Computed values

Q: What does r2SCAN give for a Na atom occupying an Al lattice site in titanium trialuminide in I4/mmm, no. 139 (lowest-energy inequivalent site, rich limits bounded by the elemental phases or spontaneous vacancy formation, competing compounds not considered) (remark: not checked against measurements)?
A: The solution energy (Ti-rich, Na from bulk Na) is 2.09 eV and the solution energy (Al-rich, Na from bulk Na) is 2.67 eV.